Computed values

Q: What does HSE give for silver incorporated on the hafnium sublattice in monoclinic hafnium(IV) oxide [P2₁/c] (charge -2, spin 1/2, about C1 symmetry, nucleus: O with 2 Hf at 1.99 to 2.06 Å and 1 Ag at 2.06 Å, 2.06 Å from the atom with the most spin)?
A: The principal ¹⁷O hyperfine value (smallest in size) is -41.3 MHz, the principal ¹⁷O hyperfine value (middle in size) is -42.2 MHz, the principal ¹⁷O hyperfine value (largest in size) is -110 MHz and the core-polarization part of the isotropic ¹⁷O hyperfine coupling is 18.9 MHz.

Task: estimate the HSE result for a complex of tantalum incorporated on the hafnium sublattice and silicon incorporated on the hafnium sublattice in HfZrO₄ (hafnium zirconate) [Pc] (polar orthorhombic phase, Hf and Zr in alternate (001) planes, charge 0, spin 1/2, about C1 symmetry, nucleus: O with 1 Ta at 1.95 Å and 2 Zr at 2.03 to 2.11 Å, 1.95 Å from the atom with the most spin) (remark: this charge is never the stable one).
Answer: principal ¹⁷O hyperfine value (smallest in size) -0.55 MHz, principal ¹⁷O hyperfine value (middle in size) 4.51 MHz, principal ¹⁷O hyperfine value (largest in size) 6.94 MHz and core-polarization part of the isotropic ¹⁷O hyperfine coupling -0.42 MHz

Q: What does HSE give for Hf on Al's site next to Y on Al's site in α-Al2O3 [R-3c] (charge 0, spin 1/2, about C3 symmetry, nucleus: O with 3 Al at 1.81 to 1.96 Å and 1 Y at 2.09 Å, 4.05 Å from the atom with the most spin, mean of 3 alike)?
A: The principal ¹⁷O hyperfine value (smallest in size) is -0.70 MHz, the principal ¹⁷O hyperfine value (middle in size) is -0.78 MHz, the principal ¹⁷O hyperfine value (largest in size) is -3.22 MHz and the core-polarization part of the isotropic ¹⁷O hyperfine coupling is 0.35 MHz.